DFT results

r2SCAN predicts that the (10-1) surface of YZr4O9 (P1) (ending in 2 O over 2 O and Zr and, on the other side, ending in 4 O over Zr) has a mean specific surface energy of 0.83 J m⁻², an E − E_VBM of occupied surface states of 0.17 eV and an isotropic part of the mean tensile surface stress of 2.2 N/m.

HSE06 predicts that the Na–F complex (Na_{Ca}–F_{i}) in CaF2 (Fm-3m, No. 225) has a (+1/0) CTL above the VBM of 0.80 eV, a (+1/0) CTL below the CBM of 8.65 eV, a (0/−1) CTL above the VBM of 1.48 eV, a (0/−1) CTL below the CBM of 7.97 eV, a (−1/−2) CTL above the VBM of 2.57 eV and a (−1/−2) CTL below the CBM of 6.88 eV.

r2SCAN with HSE06 band edges gives a Zn antisite on the S site (Zn_{S}) in ordered Mg0.25Zn0.75S (P-43m, No. 215) an E_ZPL (hole capture, initial charge +1) of 1.88 eV, a Franck–Condon relaxation energy on hole trapping by the +1 charge state of 0.68 eV, an average vibrational quantum for hole capture by a center of charge +1 of 24 meV, a Huang–Rhys factor S (lower bound, hole capture, q = +1) of 28.3, a ΔE_b (classical, nonradiative hole capture, q = +1) of 0.53 eV and an emission peak energy for radiative hole capture in charge state +1 of 1.20 eV.

r2SCAN with HSE06 band edges predicts that a B dopant on an O site (B_{O}) in alpha-Al2O3 (R-3c, No. 167) (remark: further charges may be stable) has an E_ZPL (hole capture, initial charge +1) of 4.44 eV, a Franck–Condon relaxation energy on hole trapping by the +1 charge state of 1.45 eV, an average vibrational quantum for hole capture by a center of charge +1 of 90 meV, a Huang–Rhys factor S (lower bound, hole capture, q = +1) of 16.1, a ΔE_b (classical, nonradiative hole capture, q = +1) of 1.55 eV and an emission peak energy for radiative hole capture in charge state +1 of 2.99 eV.